Simulation summary

ZnIn₄P₄Se [R3m] by SevenNet-0 (machine-learned potential) -> bulk modulus B 55 GPa
Ba₄Si₂N₄Br₂ICl [P1] by LDA -> computed smallest valence-to-conduction band gap at the same k-point 2.584 eV
MnAg₂Sn [Fm3̄m] by LDA -> net magnetic moment μ 1.0 μB/atom
HgSn₃TeSe₃ [Amm2], in the PbSn₃TeSe₃ lattice by MS-PBEl -> computed electronic band gap 0.0 eV
InAu₂Sb₃ [Imm2] by GGA-PBEsol -> N(E) within ~0.2 eV of E_F 0.458 states/eV per atom
ScPt₅Sb [P4/mmm] by LAK -> N(E) within ~0.2 eV of E_F 0.163 states/eV per atom
LuScH₂Br₄ [P6̄] by rev-vdW-DF2 -> configurational energy (P6̄m2 ordering taken as zero) -1.680 meV/atom
HfZr4N4 [I4/m] by PET-OMat-S (machine-learned potential) -> E_f -1.7 eV per atom
LiFeCrF₆ [C2/c] by r²SCAN -> net magnetic moment μ 0.1 μB/atom
HgO (mercuric oxide) [P3₂21], under biaxial strain of +0.75% in the (101̄0) plane by vdW-DF-C09 -> total energy per atom referenced to zero strain 0.491 meV/atom, mean in-plane normal stress in the tension-positive convention 0.694 GPa
Ba₄SbBr₅ [C2/m] by SevenNet-l3i5 (machine-learned potential) -> lowest optical phonon frequency at Γ (imaginary shown as negative) -29.54 cm-1
alpha-titanium aluminum carbide 312, under biaxial strain of -1% in the (112̄0) plane by HSE -> computed electronic band gap 0.0 eV [expt.: unstrained Ti3AlC2 (MAX phase, P63/mmc): band gap = 0 eV (a metal, no gap)]